DFT results

At the WC level, Co5Te6 (space group R-3) shows an electronic density of states near the Fermi level (within about 0.4 eV) of 0.779 states/eV per atom. At the r2SCAN+rVV10 level, FeNb2O6(001) surface (space group C2/m) (slab thickness = 6.0 Å) shows an EA of 2.72 eV. According to MACE-MPA-0 (machine-learned potential), Ti5N (space group C2/c) has an E_f of -0.65 eV atom⁻¹. At the GAM level, HfZr2(001) surface (space group Cmcm) (slab thickness = 10.1 Å) shows an E_vac − E_F of 4.09 eV. At the HSE03 level, V2NiSi2(001) surface (space group C2/m) (slab thickness = 22.8 Å) shows an electronic density of states near the Fermi level (within about 0.2 eV) of 0.424 states/eV per atom. At the PET-OMat-S (machine-learned potential) level, the (110) surface of Mg2NiAg (space group P4/mmm) (15.2 Å film) shows a γ_surf of 1.00 J/m2. At the GGA-PBEsol level, an Ag-for-Cd substitution (Ag(Cd)) in CdGeN2 (space group I-42d) (with 10% silver) shows a total magnetization of the cell of 1 Bohr magnetons and a max. atomic spin moment m_s of 0.261 Bohr magnetons. At the HSE level, Cd3Zn3S4Se2(100) surface (space group C2) (slab thickness = 18.1 Å) shows a calculated minimum direct band gap of 2.550 eV. At the HSE level, orthorhombic LaTiO3(100) surface (space group Pnma) (slab thickness = 11.2 Å) shows a calculated E_gap of 0.00 eV. In experiments on bulk LaTiO3 (orthorhombic perovskite, Pnma), the band gap is 0.2 eV (Mott gap). At the r2SCAN+D3(BJ) level, neutral Sb on the Se site (Sb(Se)) (site 1 of 4) in Sb6S2Se4Te3 (space group P1) (vs. pure elements, 30 atoms/cell) shows a defect formation enthalpy ΔH_f of 0.79 eV. At the vdW-DF2 level, a Cr-for-Zn substitution (Cr(Zn)) in stannite Cu2ZnGeTe4 (1 of 4 replaced) (remark: doubtful: it includes the strain energy of another functional's geometry) shows a substitution energy of 1.14 eV. At the GGA-PBEsol level, LaAu3Ge(010) surface (space group Cm) (slab thickness = 13.0 Å) shows an E_vac − E_F of 4.19 eV. According to HSE, a neutral In monovacancy (V(In)) (site 2 of 2) in KYIn2I6 (space group R3) (vs. pure elements, 30 atoms/cell) has a defect formation enthalpy ΔH_f of 1.14 eV. At the HSE level, the (010) surface of Sr3Al2Ge2 (space group Immm) (12.0 Å film) shows an electronic density of states near the Fermi level (within about 0.2 eV) of 0.325 states/eV per atom. At the HSE level, a Te-for-I substitution (Te(I)) (site 1 of 2) in CsCrI3 (space group Pbcn) (1 of 24 replaced) shows a calculated ε(lowest unoccupied) − ε(highest occupied) of 0.490 eV, a total magnetization of the cell of 31 Bohr magnetons and a max. atomic spin moment m_s of 3.800 Bohr magnetons. According to PET-OMat-S (machine-learned potential), MgAu8Ga2 (space group C2/m) (remark: without LO-TO splitting) has a top zone-centre optical mode of 235 cm^-1. At the SevenNet-l3i5 (machine-learned potential) level, TaTi2O6(001) surface (space group P42/mnm) (slab thickness = 13.4 Å) shows a γ_surf of 1.16 J/m2. At the HSE level, SrCaTi2N4 (space group P4mm) shows a calculated max. energy gap near E_F of 1.940 eV and a calculated ε(lowest unoccupied) − ε(highest occupied) of 1.940 eV. According to r2SCAN+D3(BJ)-ATM, ordered LaAs0.5Sb0.5(110) surface (space group P4/mmm) (slab thickness = 12.6 Å) has an electronic density of states near the Fermi level (within about 0.2 eV) of 0.049 states/eV per atom. At the GGA-PBEsol level, MgOsO4 (space group Cmmm) shows a softest optical mode frequency at q = 0 (negative if unstable) of -178.9 cm^-1. At the vdW-DF3-opt2 level, a freestanding sheet of HfZrSn2Se8 shows a mixing enthalpy ΔH_mix with respect to ZrSnSe4 and HfSnSe4 in the same 2D structure of 0.067 meV per atom. At the vdW-DF2 level, K4InCl5 (space group I4/m) shows a hole effective mass (harmonic mean over directions) of 0.946 mₑ. According to LDA, antiperovskite Cu4N (space group Pm-3m) has an electronic density of states near the Fermi level (within about 0.4 eV) of 0.347 states/eV per atom. At the HSE level, double perovskite Sr2CuWO6(100) surface (slab thickness = 8.0 Å) shows a valence band maximum below the vacuum level of 6.23 eV. According to PBEsol+D3, SrAsO3 (space group C2/m) (remark: doubtful) has a hole effective mass (harmonic mean over directions) of 0.694 mₑ. According to r²SCAN, a neutral interstitial F atom (F(i)) in Rb2NaRhBr6 (space group P-3m1) (30-atom host supercell) has a displacement d_max of the most displaced host atom of 1.552 Å. At the mBEEF level, Mg2LaInSi(100) surface (space group I4mm) (slab thickness = 6.6 Å) shows an E_vac − E_F of 3.75 eV. According to GGA-PBEsol, ZnScAlSnN4 (space group Pm) has an average volume per atom of 12.8 Å³/atom. At the GGA-PBEsol level, a (100) slab of TiNiSi2 (≈11-Å-thick layer with the outermost Ti substituted by Hf, indices in the ordered crystal's lattice basis) shows a mean nearest-neighbour distance of 2.409 Å, a distance between the outermost atomic planes of 9.177 Å and a minimum distance d_min from a substitution site to any atom in the rest of the slab of 2.667 Å. At the r²SCAN level, a Ru-for-Be substitution (Ru(Be)) in zincblende BeTe (1 of 27 replaced) shows a cell parameter a of 5.674 Å, a ⟨d_NN⟩ (dopant site, 4-fold coordination) of 2.587 Å and a change in cell volume per atom of 0.803 %. At the HSE level, Ge3Si2C(100) surface (space group I-4m2) (d_slab = 3.7 Å, hydrogen termination) shows a calculated minimum direct band gap of 1.808 eV. At the r2SCAN+SOC level, BaSr2Zn (space group P4mm) (remark: doubtful) shows a mean Fermi velocity ⟨v_F⟩ of 2.928 10⁵ m/s.